First-principles data

barytocalcite Ba₀.₅Ca₀.₅CO₃ / HSE06 hybrid DFT / theoretical minimum direct energy gap: 6.76 eV